O atom adsorbed on the Al/Ni-terminated (110) surface of NiAl
functional: RPBE//rev-vdW-DF2
remark: the same calculation in rev-vdW-DF2 missed its lab check
energy of formation from H₂O(g) and H₂(g): -0.35 eV